Crystal & Space group & Case & Method & Remark & Result \\
\hline
Pb$_{4}$MnSe$_{2}$Te$_{3}$ & I4mm & +1.2% isotropic strain within the (001) plane & GGA-PBEsol & not the ground state & net moment 0.5 μB per atom \\
La$_{2}$TaNbO$_{8}$ & C2 & -0.8% isotropic strain within the (100) plane & HSE & doubtful & mean electron mass 1.15 electron masses \\
HfZr$_{3}$Pb$_{2}$As$_{2}$ & P3m1 & - & HSE & - & calculated band gap 0.0 eV \\
VMoNi$_{8}$ & P4/m & - & r2SCAN+rVV10 & - & volume 11 Å³ per atom \\